Simulation summary

r2SCAN with semicore states run on a-InGaZnO4 (low density, 4.75 g/cc), In atom (bonded to 6 O at 2.07 to 2.62 Å), quenched sample no. 5, free of defects (remark: such values missed their lab check, which had only other elements; a learned potential made the glass) finished: C_Q (e²qQ/h) of ¹¹⁵In = 383 MHz
PBEsol+SOC + Boltzmann transport run on P-3m1 Pt2Al3(01-12) with 15.9 O atoms per nm², deposited at random and annealed, mean of 2 samples, 151 Å² surface cell (remark: the same calculation in r2SCAN missed its lab check on pure metals) finished: diffuse scattering fraction 1 - p (0 for specular scattering) = 0.871, surface-scattering contribution to the resistivity–thickness product per surface, thick-film limit, averaged over current directions = 25.99 μΩ cm nm, (ρ − ρ_bulk)·d per surface of a thick film, current parallel to [2-1-10] = 21.06 μΩ cm nm, (ρ − ρ_bulk)·d per surface of a thick film, current parallel to [01-1-1] = 30.92 μΩ cm nm
r2SCAN+rVV10 run on single Ni adatom on freestanding graphene with a trivacancy (V3), adsorbed state, 69-atom supercell of the sheet finished: Φ (atom side) = 4.59 eV
optB88-vdW//rev-vdW-DF2 run on COOH adsorbed on Si-terminated tetragonal WSi2(112) (remark: the same calculation in rev-vdW-DF2 missed its lab check) finished: E_form (ref. H2O(g), CH4(g), H2(g)) = 1.24 eV
DFT (r2SCAN) run on a-In–Ga–Zn–O with cation ratio In:Ga:Zn = 10:1:1, In atom (bonded to 5 O; 3.59 Å from the defect) at an O vacancy (charge +2; the missing O was bonded to 2 In and 1 Ga; nearest metals In at 2.0 Å, In at 2.2 Å, Ga at 2.3 Å, In at 3.6 Å and Zn at 3.8 Å) (remark: not checked against measurements; a learned potential made the glass; includes a lasting rearrangement of the glass; without the cell's charged background, about 0.2 eV higher per unit of positive charge; with the core hole its sign may differ) finished: In 1s binding energy shift without final-state effects, relative to the In average in the defect-free film = -0.12 eV, defect-induced initial-state shift in the In 1s binding energy of the same atom = -0.07 eV
binary-encounter-Bethe (BEB) theory on Hartree-Fock orbitals with an ωB97M-V threshold run on gaseous NiF(dmap), name: (1-dimethylamino-2-propoxo)fluoronickel (remark: not checked against measurements; its ionization threshold is unsure; Hartree-Fock's electronic state may differ from DFT's) finished: ionization rate constant K_iz for Maxwellian electrons at T_e = 2 eV = 2.7e-16 m³/s, ionization rate constant K_iz for Maxwellian electrons at T_e = 3 eV = 2.3e-15 m³/s, ionization rate constant K_iz for Maxwellian electrons at T_e = 5 eV = 1.7e-14 m³/s, ionization rate constant K_iz for Maxwellian electrons at T_e = 10 eV = 1e-13 m³/s
HSE06//r2SCAN+rVV10 run on originally bare (010) face of alpha-MoO3 with 1.5 oxygen atoms removed per square nanometer and 2 F put in place of each, reaction O(surface) + F2(g) → 2 F(surface) + 1/2 O2(g), 1.29 nm^2 surface supercell (remark: not checked against measurements; the slab may be too thin) finished: mean energy of reaction for building up this coverage from zero = -3.25 eV
r2SCAN+rVV10 run on (010) surface of NiSi (indexed in Pnma with b as the shortest axis), initially clean, following adsorption of 14.2 bromine atoms per nm², removal of one surface atom as Ni(g), 1.13 nm^2 surface supercell (remark: not checked against measurements; a rebuilt layer, which a real surface needn't reach; an upper bound; the starting surface has a lower form) finished: E_removal (easiest site found, any ligands from the surface) = 5.19 eV
PBE0-D3(BJ)//ωB97X-D3(BJ) run on gaseous WPhF5, name: pentafluoro(phenyl)tungsten (remark: not checked against measurements) finished: VIE = 9.69 eV, adiabatic ionisation potential (AIP) for forming the rearranged cation = 9.21 eV, electron affinity at the fixed neutral geometry = 2.53 eV, adiabatic electron affinity = 2.97 eV, vertical electron detachment energy of the anion = 3.46 eV
ωB97M-V/SMD//B3LYP-D4 run on second TS in the aqueous In-N bond-breaking reaction between HF and the In(OH)F(H2O)-NHIn(OH)2(H2O) cluster model of InN, 3 further explicit waters, etchant at 1 mol/L, a path on which the metal first binds the new group; at this point: In-N breaks and H transfer finished: Wiberg index of the scissile In–N bond to the leaving group = 0.11, partial charge on the central In from IAO population analysis = 1.65 e, IAO partial charge of the leaving nitrogen atom = -1.02 e
ωB97M-V//ωB97X-D3(BJ) run on gaseous GeOBr2, name: dibromooxogermanium finished: O(2p) character of the hole left by vertical ionisation = 86 %, Br(4p) character of the hole left by vertical ionisation = 11 %, hole-orbital RMS radius (vertical ionisation) = 1.4 angstrom
HSE06 ΔSCF on r2SCAN geometries run on diamond cubic Si [Fd-3m], Ga on Si's site next to Te on Si's site, charge +1, atom: Ga with 3 Si at 2.36 Å and 1 Te at 2.72 Å, part of the defect (remark: such values missed their lab check, which had only other elements; one k-point can split like atoms by about 0.3 eV) finished: Ga 2p BE shift referenced to the gallium-on-silicon defect with charge -1 = 1.26 eV
B3LYP-D4/C-PCM run on second transition state in the aqueous cleavage of the Si-N bond of SiH(OH)2-NHSiH3 (a cluster model of silicon nitride) by F⁻, 3 further explicit waters, etchant at 1 mol/L, associative path; at this point: H transfer finished: distance between the central Si and the leaving N = 1.941 angstrom, imaginary frequency (absolute value) = 1057 1/cm
harmonic transition-state theory on RPBE//rev-vdW-DF2 run on reaction Al(CH3)(Cp)* → Al(CH3)* + (Cp)* on Al-terminated RuAl(100) finished: log10 of the forward rate constant in s⁻¹ at 200 °C = 9.5, log10 of the forward rate constant in s⁻¹ at 300 °C = 10.3, log10 of the forward rate constant in s⁻¹ at 400 °C = 10.9, common logarithm of the rate constant of the back reaction in s⁻¹ per site, at 300 °C and unit coverages = 10.0
hybrid DFT (HSE06) run on tetragonal (P42/nmc) Hf0.5Zr0.5O2 with Zn on 9.38% of the cation sites and compensating vacancies on 4.69% of the O sites, stress-free, one quasi-random Zr15Hf14Zn3O61 cell (remark: not checked against measurements; the tetragonal cell is distorted, and is tetragonal only on average) finished: smallest of the three pseudocubic lattice parameters = 5.075 angstrom, intermediate axis length of the pseudocubic unit cell = 5.117 angstrom, largest of the three pseudocubic cell lengths = 5.132 angstrom
rev-vdW-DF2 run on surface reaction AlF2_ads → AlF_ads + F_ads on single-crystal Ru(0001) (remark: this method puts whole depositions too far uphill) finished: ΔE_rxn (species adsorbed separately) = 0.76 eV
hybrid DFT (HSE06) run on α-quartz SiO2 [P3221], interstitial Ir, net spin 1 μB at charge 0 and 0 μB at charge -1 (remark: such energies were too low in their lab check) finished: photon energy of vertical emission on electron capture at charge 0, if radiative = 1.27 eV, vertical optical transition energy for electron ionization at q = -1 = 3.86 eV, vertical emission energy for radiative capture of a hole by the defect in charge state -1 = 3.96 eV, vertical photoionization energy for hole emission from charge state 0 = 6.56 eV
r2SCAN-D4//ωB97X-D3(BJ) run on gas-phase dissociation NbCl4(NHMe) → NbCl4 + NHMe (remark: not checked against measurements) finished: BDE(0 K) = 2.61 eV
rev-vdW-DF2//r2SCAN+rVV10 run on bare tungsten(110), inhibitor layer of 1,3-dimethylimidazol-2-ylidene (bound by IMe → C5H7N2* + ½ H2), simulation cell cross-section 1.48 nm² (remark: r2SCAN+rVV10 missed its lab check on layers' densities and losses; the full layer is bonded otherwise than a lone molecule) finished: saturation coverage θ_sat (filled until no sites remain or further molecules gain over 2.0 eV less than the first) = 3.4 molecules per nm²
DFT (r2SCAN) run on hexagonal La2O3, substitutional Y impurity at the La site, N↑ − N↓ equivalent to 0 μB at q = 0 and 1 μB at q = -1 (remark: one charge would lose its carrier to a band; such values missed their lab check) finished: E(q = 0, R_eq of q = -1) − E(q = 0, R_eq of q = 0) = 0.84 eV, Huang–Rhys factor S for relaxation in charge state 0 from the geometry of charge state -1 = 25, effective phonon frequency ħΩ for charge state 0 in the 0/-1 configuration coordinate diagram = 27 meV, effective phonon frequency ħΩ for charge state -1 in the 0/-1 configuration coordinate diagram = 20 meV
hybrid DFT (HSE06) run on bixbyite In2O3 [Ia-3], C on O's site next to a vacancy of O, charge +1, spin 1/2, about C1 symmetry, nucleus: In with 5 O at 2.12 to 2.23 Å and 1 C at 2.45 Å, 2.45 Å from the atom with the most spin (remark: this charge is never the stable one; the isotropic part lacks core polarization) finished: A(¹¹⁵In) principal value (smallest in magnitude) = 288 MHz, principal ¹¹⁵In hyperfine coupling constant of intermediate magnitude = 289 MHz, ¹¹⁵In HFC tensor principal value of greatest magnitude = 399 MHz
dielectric-dependent range-separated hybrid r2SCAN run on W on Mo's site in free-standing monolayer 2H-MoSe2 finished: lowest-energy charge state for a mid-gap Fermi level = 0.00 e, only thermodynamically stable charge state = 0.00 e
DFT (r2SCAN) run on oxygen vacancy in amorphous indium–gallium oxide (In:Ga atomic ratio 3:1), number of atoms: 180, sample index: 6, Fermi level: CBM, reference: ½O2 (remark: a learned potential made the glass; not checked against measurements) finished: formation energy of the most favorable site in the +2 charge state = 1.52 eV, formation energy of the most favorable site in the 0 charge state = 2.41 eV
PBEsol on r2SCAN geometries run on Cu_i in amorphous Zr2Al2O7, q = +1, mean over supercells (remark: not checked against measurements; a learned potential made the glass) finished: migration barrier over 10 Å from the lowest-energy site = 1.38 eV